{"compound": "Ba2Cu2CoO2Se2", "space_group": "I4/mmm", "method": "DFT (r2SCAN)", "remark": "doubtful", "volume [Å3/atom]": 18.5}
{"compound": "MgYRh", "space_group": "P-62m", "method": "DFT (r2SCAN)", "volume [Å3/atom]": 20.6}
{"compound": "BaCaSn", "space_group": "Pnma", "method": "hybrid DFT (HSE06)", "volume [Å3/atom]": 38.4}
{"compound": "Te4BiAs3Cl4", "space_group": "Cm", "method": "r²SCAN+D3(BJ)", "volume [Å3/atom]": 28.5}
{"compound": "Ba2CaLa3Ge3Sn3", "space_group": "C2", "method": "r²SCAN+D3(BJ)", "volume [Å3/atom]": 30.8}
{"compound": "AuZnPd2In2", "space_group": "Cm", "method": "DFT (r2SCAN)", "volume [Å3/atom]": 17.2}
{"compound": "AgAlClBr3", "space_group": "P1", "method": "PET-OMat-S (machine-learned potential)", "volume [Å3/atom]": 35.7}
{"compound": "AgRa2ReS5O", "space_group": "I4mm", "method": "DFT (r2SCAN)", "volume [Å3/atom]": 23.2}
{"compound": "Li2BaO2", "space_group": "P-3m1", "method": "DFT (PBEsol)", "volume [Å3/atom]": 13.5}
{"compound": "Hf2RuZn", "space_group": "P4/mmm", "method": "PET-MAD-S 1.6 (machine-learned potential)", "volume [Å3/atom]": 17.4}
{"compound": "Mg2Hf2Zn3Cd", "space_group": "Fmmm", "method": "PET-OMat-S (machine-learned potential)", "volume [Å3/atom]": 18.8}
{"compound": "CdInAsS", "space_group": "R3m", "method": "PET-MAD-S 1.6+D3(BJ) (machine-learned potential)", "volume [Å3/atom]": 26.6}
{"compound": "Ta7Fe6", "space_group": "R-3m", "method": "MACE-MPA-0 (machine-learned potential)", "volume [Å3/atom]": 14.7}
{"compound": "WRu2Ni2", "space_group": "Fmm2", "method": "DFT (r2SCAN)", "volume [Å3/atom]": 12.8}
{"compound": "Sr4SnS5", "space_group": "I4/m", "method": "DFT (PBEsol)", "volume [Å3/atom]": 26.2}
{"compound": "SrMg2V2O8", "space_group": "R3m", "method": "DFT (PBEsol)", "volume [Å3/atom]": 12.3}